DFT results

## amorphous oxide with a metal composition of In:Ga:Zn = 1:3:2, Ga atom (bonded to 4 O; 3.76 Å from the defect) at interstitial H (charge +1; as a hydroxyl; nearest metals Ga at 2.4 Å, In at 2.7 Å, In at 2.7 Å, Ga at 3.0 Å and Zn at 3.3 Å)
HSE06 on r2SCAN geometries results
remark: such values missed their lab check; a learned potential made the glass
C_Q(⁷¹Ga): -11.7 MHz

## non-crystalline InGaZnO4 formed by cooling at 270 kelvin per picosecond, Ga atom (bonded to 4 O; 3.18 Å from the defect) at interstitial H (charge +1; as a hydroxyl; nearest metals Zn at 2.6 Å, Ga at 2.7 Å, In at 2.7 Å, Zn at 2.7 Å and Zn at 2.8 Å)
LAK on r2SCAN geometries results
remark: such values missed their lab check; a learned potential made the glass
C_Q(⁷¹Ga): -6.7 MHz